Simulation summary

p(2×2)-O/Ir(111) (0.25 ML, fcc hollow), surface Ir atom (bonded to H and 9 Ir; 1.2 Å below the adsorbate-free surface's top heavy atom; one of 3 alike) beside intact adsorbed GaEt3, surface concentration Γ = 0.98 nm⁻² | RPBE ΔSCF on r²SCAN+rVV10 geometries (remark: its lab check passed, but had no case like this; at best metastable, as a reacted form is lower) | Fermi-referenced Ir 4f7/2 XPS binding energy calibrated to a single measured peak: 60.22 eV | EB(Ir 4f7/2) − EB(substrate Ir 4f7/2): -0.59 eV